DFT results

ZrGe<sub>3</sub>O<sub>8</sub> (No. 13) (P2/c ordering, 50% unlike pairs) was studied in r2SCAN0, where its theoretical E<sub>gap</sub> equals 5.50 eV.

the zirconium titanium molybdenum silicide Zr<sub>2</sub>TiMoSi<sub>8</sub> (No. 3) was studied in r²SCAN, where its theoretical E<sub>gap</sub> equals 0.00 eV.

anatase-type tin dioxide was studied in HSE, where its theoretical E<sub>gap</sub> equals 2.86 eV. As measured, SnO2 (P42/mnm) has a band gap of 3.6 eV (n-type).

Within B3LYP, Ag2Cu2OS (Cmm2) (-2% uniaxial strain along [100]) is found to have a theoretical E<sub>gap</sub> of 2.19 eV.

Si<sub>6</sub>C<sub>5</sub>Ge (No. 25) was studied in GGA-PBE, where its theoretical E<sub>gap</sub> equals 0.00 eV.

Within GGA-PBEsol, FeCrSi2 (P21) is found to have a theoretical E<sub>gap</sub> of 0.00 eV.

Hg<sub>5</sub>S<sub>2</sub>Se<sub>2</sub>Te (No. 119) was studied in HSE03, where its theoretical E<sub>gap</sub> equals 0.00 eV.

bismuth oxide (Bi<sub>2</sub>O<sub>3</sub>) (No. 167) was studied in LDA, where its theoretical E<sub>gap</sub> equals 1.86 eV. As measured, Bi2O3 (α, monoclinic, P21/c) has a band gap of 2.85 eV.

Within HSE06@PBE, β-yttrium disilicate (under uniaxial strain of +0.8% in the [001] direction) is found to have a theoretical E<sub>gap</sub> of 6.59 eV.

Zr<sub>3</sub>Co<sub>3</sub>Ge<sub>2</sub>Si (No. 174) was studied in GGA-PBE, where its theoretical E<sub>gap</sub> equals 0.00 eV.

V<sub>2</sub>Mo<sub>2</sub>SSe<sub>7</sub> (No. 156) (same cell size and shape as Nb<sub>2</sub>Mo<sub>2</sub>SSe<sub>7</sub>) was studied in r2SCAN+rVV10, where its theoretical E<sub>gap</sub> equals 0.00 eV.

A sheet of Bi2Te3 (-1% biaxial strain in its plane) was studied in LDA, where its theoretical E<sub>gap</sub> equals 0.93 eV.